Computed values

Task: estimate the r²SCAN result for a cadmium-for-hafnium substitution in HfZrO$_{4}$ (space group P$\bar{1}$, No. 2) (alloy with an ordered atomic arrangement).
Answer: Bader charge of the Cd atom (defect charge 0) 1.36 e and Bader charge of the Cd atom (defect charge -2) 1.37 e

Task: estimate the r²SCAN result for a cadmium-for-germanium substitution in alpha-quartz GeO$_{2}$ (space group P3$_{1}$21, No. 152).
Answer: Bader charge of the Cd atom (defect charge +4) 1.42 e, Bader charge of the Cd atom (defect charge +3) 1.34 e, Bader charge of the Cd atom (defect charge +2) 1.36 e, Bader charge of the Cd atom (defect charge 0) 1.35 e and Bader charge of the Cd atom (defect charge -2) 1.32 e